First-principles data

NbIrCuIn in F-43m was studied in r2SCAN, where its r²SCAN energy gap without spin-orbit interaction equals 0.39 eV.